- HfCuZn [P-6m2], (11-20) surface, 8.6 Å film: HSE06 calculated band gap 0.00 eV
- orthorhombic InGa<sub>2</sub>P<sub>2</sub>Sb (010) surface [Imm2, no. 44], slab thickness = 10.3 Å: mTASK calculated band gap 0.89 eV